DFT results

HSE gives a neutral Al antisite on the Ga site (site 1 of 2) in InGa2Al5P8 [Pm] (32-atom cell, chemical potentials of the pure elements) (remark: doubtful: it includes the strain energy of another functional's geometry) a ΔEf of -0.45 eV.

rVV10 gives a neutral H interstitial in Zr2Sn3Se10 [C2/m] (30-atom cell, from the pure elements) (remark: doubtful: it relaxed to a cell whose proportions differ from the given one's by over 8%) a ΔEf of 0.39 eV.

HSE gives a neutral Ag antisite on the Au site (site 3 of 4) in Au9AgIn2 [P4/mmm] (24-atom cell, chemical potentials of the pure elements) (remark: doubtful: it includes the strain energy of another functional's geometry) a ΔEf of -0.02 eV.

SevenNet-l3i5 (machine-learned potential) gives a neutral Zn antisite on the Ag site (site 2 of 3) in La2Ag4ZnGa3 [P-4m2] (30-atom cell, chemical potentials of the pure elements) a ΔEf of -0.16 eV.

HSE gives a neutral Y antisite on the Bi site in Y4Bi3 [I-43d] (Y-rich limit, 28-atom supercell) (remark: doubtful: it includes the strain energy of another functional's geometry) a ΔEf of 1.67 eV.

optB88-vdW gives a neutral native Sb interstitial in InAl5As5Sb [Pm] (24-atom cell, chemical potentials of the pure elements) a ΔEf of 3.67 eV.

HSE predicts that a neutral O vacancy defect (site 1 of 3) in Ag6Mo2O7F3Cl [P3m1] (38-atom cell, chemical potentials of the pure elements) (remark: doubtful: it includes the strain energy of another functional's geometry) has a ΔEf of 2.87 eV.

r²SCAN predicts that a neutral Ag antisite on the Zr site in ZrPd5Ag2 [I4/mmm] (32-atom cell, chemical potentials of the pure elements) has a ΔEf of 3.01 eV.